At the HSE06 level, the O 1s XPS peak of delafossite AgInO2 (space group R-3m) shows a binding energy EB (E_VBM = 0) of 527.52 eV.

According to r2SCAN, V2MoO8 (space group Cm) (remark: signs depend on the cell's orientation) has a second harmonic generation (SHG) coefficient d11 of 9.08 pm/V, a second harmonic generation (SHG) coefficient d32 of 8.25 pm/V, a second harmonic generation (SHG) coefficient d31 of 6.22 pm/V, a second harmonic generation (SHG) coefficient d12 of -2.50 pm/V, a second harmonic generation (SHG) coefficient d33 of 0.54 pm/V and a second harmonic generation (SHG) coefficient d13 of -0.22 pm/V.

According to r2SCAN, τ-Ti3Ni20B6 has a Tc using a Morel–Anderson pseudopotential μ* of 0.10 of 0.16 K and a Tc using a Morel–Anderson pseudopotential μ* of 0.16 of 0.00 K.

At the r2SCAN+U level, Ni2HfGeO6 (space group R3) (remark: without LO-TO splitting) shows a highest phonon wavenumber at q = 0 (without LO–TO splitting) of 756 cm^-1.

According to r2SCAN, ScGa2AlO6 (space group C2/c) (at 600 K) has a size of cubic forces relative to harmonic forces in per cent for classical thermal motion of 20, a 4ph percentage of the scattering rate of heat-carrying modes of 7 and a 100 × κC/(κP + κC) of 12.

According to r2SCAN+rVV10, Y2TeSe2 (space group Immm) has a one-dimensional rms displacement of Y atoms at 298 K of 0.096 angstrom, a one-dimensional rms displacement of Te atoms at 298 K of 0.165 angstrom and a one-dimensional rms displacement of Se atoms at 298 K of 0.097 angstrom.

According to r2SCAN, Cu2HgSiSe4 (space group I-42m) has a Se c-axis RMS displacement at 298 K of 0.106 angstrom and a root mean square atomic displacement (Se, ⊥ c, 298 K) of 0.102 angstrom.

At the HSE06 with spin–orbit coupling level, 2H-MoSeS (space group P6_3mc) shows an electrical conductivity per relaxation time σ/τ of the undoped material at 900 K of 0.0027 ×10¹⁸ per Ω m s.